HSE06 on r2SCAN geometries gives an In atom (bonded to 6 O; 3.95 Å from the defect) at interstitial H (charge -1; as a hydroxyl; nearest metals Ga at 2.5 Å, Ga at 2.6 Å, Zn at 2.6 Å, In at 2.7 Å and Ga at 2.8 Å) in a-InGaZnO₄ obtained at a quenching rate of 270 K ps⁻¹ (remark: such values missed their lab check, which had only other elements; a learned potential made the glass; it may ionize in a larger cell; metals trap two of the electrons, and in HSE06 such forms are almost never as stable as charge +1; includes a lasting rearrangement of the glass) a ¹¹⁵In NQCC (C_Q) of 195 MHz.